Calculated properties

* Y2ScAlN4 (P2/m), at 4 GPa: PBEsol (remark: doubtful: the gap is so narrow that the bands may be crossed or inverted) calculated smallest valence-to-conduction band gap at the same k-point 0.096 eV
* SnCl4 (tetrachlorostannane) (#13): LDA calculated smallest valence-to-conduction band gap at the same k-point 1.911 eV